First-principles data

compound  symmetry  system  measured  theory  calculated Eg (direct) [eV]
1T-tin diselenide  P-3m1  -  smallest direct gap = 1.97 eV (CdI2 type, single crystal, 77 K, allowed direct transitions, optical absorption edge)  GW (G0W0 from PBE)  1.306
Cu2InAlO4  P-3m1  under 4.5 GPa  -  vdW-DF-C09  1.246
cubic strontium zirconate  -  under 5 GPa  -  HSEsol  5.215
Pb2TiSnO6  Pmm2  +1.5% biaxial strain in (010), no Poisson relaxation  -  r2SCAN0  3.968
SnSi2Ge3  Imm2  +0.5% strain applied along the [001] axis  -  HSE06@PBE  1.166
hexagonal sodium antimonide  -  -  band gap = 1.1 eV (hexagonal, Na3As type, n-type)  PBEsol+D4  0.464
B3P2As  I-4m2  +1% strain applied along the [100] axis  -  HSE06@PBE  1.768
cooperite (platinum(II) sulfide)  -  -  optical gap = 0.8 eV (tetragonal, B17, polycrystal)  PBE0@PBE  2.415